First-principles data

At the r²SCAN+rVV10 level, the (150) face of Zn$_2$SnSb$_2$ [Cmcm, #63] shows a γ$_{surf}$ of 0.60 J m⁻².
At the r²SCAN+U level, the (010) face of NaCr$_2$OF$_5$ [Pmc2$_1$, #26] shows a γ$_{surf}$ of 0.91 J m⁻².